1. Y$_3$AgIn$_2$ [P-3m1]: r²SCAN V$_{zz}$(Ag) 0.52 ×10²¹ V/m², EFG asymmetry parameter η at the Ag site 0.00
2. BaScMgBi$_2$ [I-4m2]: r2SCAN+rVV10 V$_{zz}$(Bi) -29.6 ×10²¹ V/m², EFG asymmetry parameter η at the Bi site 0.17, absolute value of eQV_zz/h at the bismuth nucleus 302 MHz, max. NQR freq. (Bi) 50.2 MHz
3. LuCuSb$_2$ [P4/nmm]: r²SCAN V$_{zz}$(Lu) 0.97 ×10²¹ V/m², EFG asymmetry parameter η at the Lu site 0.00, absolute value of eQV_zz/h at the lutetium nucleus 81.8 MHz, max. NQR freq. (Lu) 17.5 MHz, V$_{zz}$(Cu) 0.15 ×10²¹ V/m², EFG asymmetry parameter η at the Cu site 0.00
4. LaCeBeN$_3$ [P2$_1$/m]: r²SCAN V$_{zz}$(La) -10.5 ×10²¹ V/m², EFG asymmetry parameter η at the La site 0.21, absolute value of eQV_zz/h at the lanthanum nucleus 52.4 MHz, max. NQR freq. (La) 11.2 MHz, V$_{zz}$(Ce) -23.6 ×10²¹ V/m², EFG asymmetry parameter η at the Ce site 0.63
5. LiTlCdO$_3$ [P2$_1$/m]: r²SCAN V$_{zz}$(Li) -0.10 ×10²¹ V/m², EFG asymmetry parameter η at the Li site 0.50, absolute value of eQV_zz/h at the lithium nucleus 0.096 MHz, max. NQR freq. (Li) 0.050 MHz, V$_{zz}$(Tl) 14.1 ×10²¹ V/m², EFG asymmetry parameter η at the Tl site 0.14
6. Li$_2$Ce$_2$Ge$_3$ [Cmcm]: r²SCAN V$_{zz}$(Li) -0.07 ×10²¹ V/m², EFG asymmetry parameter η at the Li site 0.63, absolute value of eQV_zz/h at the lithium nucleus 0.063 MHz, max. NQR freq. (Li) 0.034 MHz
7. BaPdCuSn2 [I-4m2]: r²SCAN V$_{zz}$(Sn) 12.5 ×10²¹ V/m², EFG asymmetry parameter η at the Sn site 0.03
8. K$_3$TlCe$_2$S$_6$ [C2/m]: r2SCAN+rVV10 V$_{zz}$(Tl) 10.4 ×10²¹ V/m², EFG asymmetry parameter η at the Tl site 0.54